DFT results

Zr4AlN2 (zirconium aluminum nitride) [Cmcm] was studied in phonons alone in r2SCAN, at 300 K, where its electron λ_mfp (300 K, r2SCAN) equals 5.4 nm. ZnTiNb2O8 (zinc titanium niobium oxide) [C2/c] was studied in HSE06, where its computed band gap equals 4.51 eV. CdAlAsSe [Pca21] was studied in r²SCAN, where its mean atomic volume equals 25.4 Å^3/atom. In3SnO6 (indium tin oxide) [R-3] was studied in r²SCAN, where its computed band gap equals 0.00 eV. Within r²SCAN, the (221) face of TlAc3O6 (thallium actinium oxide) [Cmc21] (remark: may be polar) is found to have a surface energy of 0.82 J/m2. HgFe2O4 (mercury iron oxide) [Fd-3m] was studied in Boltzmann equation in r2SCAN+U (remark: without scattering by spins), where its lattice thermal conductivity anisotropy κ_max/κ_min at room temperature (r2SCAN+U, BTE) equals 1.00, its lattice thermal conductivity along the least conductive direction at room temperature (BTE, r2SCAN+U) equals 3.87 W m⁻¹ K⁻¹ and its directionally averaged κL at room temperature (BTE, r2SCAN+U) equals 3.87 W m⁻¹ K⁻¹. Hg2CdS3 (mercury cadmium sulfide) [Imm2] was studied in HSE06, where its computed direct gap Eg^dir equals 0.91 eV, its computed E_gap with SO coupling equals 0.90 eV, its D_calc equals 6.54 g/cm³ and its signed distance to the hull of all other phases (positive above) equals 2 meV/atom. the Tb-Fe-Ga compound Tb4FeGa12 [Im-3m] was studied in r²SCAN, where its principal plasma energy ratio ħω_p,mid/ħω_p,max equals 1, its solar absorptance of a flat surface equals 34 %, its T_vis (daylight, 10 nm thick film) equals 16 %, its localised surface plasmon Q factor (−ε1/ε2) for 300 nm light equals 0.561, its reflectance at 300 nm equals 57 % and its reflectivity difference ΔR between polarisations at λ = 300 nm equals 0 points.